When a two-dimensional crystal of Br2PtSe2 (C2/m, No. 12) (number of layers: 2) is calculated with evGW0@r2SCAN, the theoretical smallest direct gap is 2.096 eV.
When a sheet of CoSb2O3Br2 (P-1) (2 layers) is calculated with rVV10 (remark: not the ground state), the electron affinity χ is 4.57 eV.
When GeLi4S8SiZn2 (C2, No. 5) is calculated with r²SCAN (remark: doubtful: it includes the strain energy of another functional's geometry), the enthalpy of formation is -1.12 eV per atom.
When Ni2Ru2Si3V (P-4m2, No. 115) is calculated with GGA-PBEsol (remark: doubtful: the cell and its end members may not have kept one structure), the excess enthalpy over a mechanical mixture of P4/mmm VRu4Si3 and P4/mmm VNi4Si3 is 59.89 meV per atom.
When Cu substituting for Sb (5-fold site) in stibnite Sb2S3 (Pnma) (1 in 16) is calculated with r2SCAN50 (remark: doubtful: the moment doesn't fit the electron count, so bands are partly filled on this k-mesh), the theoretical maximum gap around the Fermi energy is 2.272 eV, the theoretical E_LUMO − E_HOMO is 0.000 eV, the total magnetization of the cell is 1 μ_B and the largest atomic spin magnetic moment is 0.753 μ_B. Experimentally, undoped Sb2S3 (Pnma) has a band gap of 1.7 eV (0 K).
When a neutral P-on-As antisite (site 1 of 2) in As2In6P3Sb (P1, No. 1) (36-site supercell) is calculated with HSE, the theoretical maximum gap around the Fermi energy is 0.679 eV and the theoretical E_LUMO − E_HOMO is 0.679 eV.
When the (001) surface of MgY2F8 (C2/m) (8.6 Å film) is calculated with TASK, the ionization energy is 8.40 eV.
We ran r²SCAN on a neutral B-on-Si antisite in T2-B2SiTa5 (vs. pure elements, 32 atoms/cell) and found that its energy of formation is 1.45 eV.
When Ag2Br2Cl3Cs3 (I4/mmm, No. 139) is calculated with GGA-PBEsol, the enthalpy of formation is -1.37 eV per atom.
When a neutral native S interstitial in Cd5S3Se2 (C2, No. 5) (30-site supercell) is calculated with GW (G₀W₀@r2SCAN), the theoretical maximum gap around the Fermi energy is 1.380 eV and the theoretical E_LUMO − E_HOMO is 1.380 eV.
We ran AK13 on Al3GaO4 (C2, No. 5) and found that its directionally averaged hole effective mass (harmonic mean) is 1.128 m₀.
When SrMg2V2O8 (R3m) is calculated with MGGAC, the theoretical Eg is 3.51 eV.
When Ag2Ga4Sc3 (C2/m, No. 12) is calculated with HSE, the theoretical Eg is 0.00 eV.
We ran LDA on a slab model of the (110) surface of Al2BiSb (around 9 Å in thickness) and found that its theoretical Eg is 0.53 eV.
We ran r²SCAN on Mn substituting for Cu in CoCuSn4 (P4/mmm) (1 in 4) (remark: doubtful) and found that its N(E) within ~0.4 eV of EF is 0.417 states/eV per atom, its spin polarization near EF is -3.02 %, its total magnetization of the cell is 0.863 μ_B and its largest atomic spin magnetic moment is 3.449 μ_B.
When a Pd atom occupying an Y lattice site (site 1 of 2) in bixbyite yttria (sublattice concentration 1/16) is calculated with r²SCAN, the theoretical maximum gap around the Fermi energy is 1.646 eV and the theoretical E_LUMO − E_HOMO is 1.189 eV. When undoped Y2O3 (Ia-3) is measured, the band gap is 5.6 eV (approximate).